| Compound | Symmetry | Case | Theory | Remark | ¹³⁹La Fermi contact hyperfine coupling [MHz] | Anisotropic HF constant b of ¹³⁹La (defined by A∥ = a + 2b) [MHz] |
|---|---|---|---|---|---|---|
| hexagonal lanthanum sesquioxide | P-3m1 | oxygen divacancy, charge +1, spin 1/2, on the O site with 6 La at a mean 2.73 Å and the O site with 4 La at a mean 2.39 Å, about Cs symmetry, nucleus: La with 6 O at 2.33 to 2.74 Å, 6.94 Å from the atom with the most spin | r2SCAN on HSE06 geometries | hardly checked against measurements for such a metal; the orbital term is left out, and may be large; the isotropic part lacks core polarization | 128 | 18.1 |